[r2SCANh] Sn₁₆O₃₁S in Cm, NM calculation: calculated Eg = 2.1 eV
[an optimally tuned hybrid with spin-orbit coupling] InAl₂N₃ in Cmc2₁: calculated Eg = 3.9 eV
[DFT-HSE06] Rb₃GaSe₃ in C2/m: calculated Eg = 3.1 eV
[DFT-r2SCAN] Pd₈Ge₂As in C2/m: calculated Eg = 0.0 eV